Simulation summary

DD-PBE0 on HSE06 geometries run on AlN, zirconium–titanium complex (Zr_Al–Ti_Al), charge -1, spin 1/2, about Cs symmetry, nucleus: Al with 4 N at 1.85 to 1.91 Å, 4.08 Å from the atom with the most spin, mean of 2 alike (remark: the ground state is unsure) finished: e²qQ/h of ²⁷Al = -2.65 MHz, atomic spin population (Voronoi partitioning) = 0.024 electrons